r2SCAN gives CsKZrF6 (P312) an electron effective mass m* of 0.67 mₑ. PET-OMat-S (machine-learned potential) predicts that Pd2AuAl3 (#123) (remark: without LO-TO splitting) has a highest-frequency Γ mode without LO–TO splitting of 294 cm^-1. PBEsol gives ordered CdSn0.5Si0.5As2 (#121) an electronic DOS in a window of about ±0.2 eV centered on the Fermi energy of 0.106 states/eV per atom, an isotropic shear modulus μ (Hill approximation) of 24.67 GPa, an aggregate Young's modulus Y (VRH) of 65.06 GPa, an elastic constant C11 of 78.53 GPa, an elastic constant C12 of 48.69 GPa and an elastic constant C13 of 48.99 GPa. r2SCAN predicts that Si-III has a lattice parameter a of 6.643 Å, a ρ of 2.545 g/cc, a mean nearest-neighbour (NN) spacing of 2.317 Å, a minimum first-shell coordination distance d_min of Si of 2.317 Å and a maximum first-shell bond length around silicon of 2.393 Å. When it is measured, a = 6.636 Å (Si(III), cI16, metastable phase made under pressure) and the density is 2.559 g/cm³ (Si-III (gamma), cubic, metastable, after pressure release). r2SCAN+D3(BJ) predicts that ordered Ge0.4Sn0.6S1.4Se0.6 (#156) (keeping the Ti2Sn3S7Se3 lattice) has a lowest q = 0 optical phonon frequency ν_opt (minus sign if imaginary) of 15.00 cm^-1. SCAN0 predicts that BeCdGeO4 (I-4) has a volume per atom of 11.8 Å^3/atom. PET-OMat-S (machine-learned potential) predicts that CaHfNb2B8 (#71) has an enthalpy of formation of -0.65 eV/atom. r2SCAN+D3(BJ) gives Ba2HfTaO6 (#123) a volume per atom of 14.0 Å^3/atom. BEEF-vdW gives ScGeNO2 (#74) a volume per atom of 10.4 Å^3/atom. r2SCAN gives Cu2CdTiSTe3 (Cm) a computed VBM–CBM gap of 0.38 eV. r2SCAN gives In2HfBr2I4 (#12) a volume per atom of 38.6 Å^3/atom. PBEsol gives Lu2C3N6 (#12) (keeping the Y2C3N6 lattice) a computed VBM–CBM gap of 2.38 eV. PBEsol gives Na2ScBiS4 (#10) a B0 of 49 GPa. PBEsol predicts that MgScCu2 (#194) (remark: without LO-TO splitting) has a highest-frequency Γ mode without LO–TO splitting of 304 cm^-1. PBEsol gives CaZnAgIn (#216) an enthalpy of formation of -0.28 eV/atom. LAK predicts that WZr2TiN2 (#38) has an electronic DOS in a window of about ±0.2 eV centered on the Fermi energy of 0.514 states/eV per atom.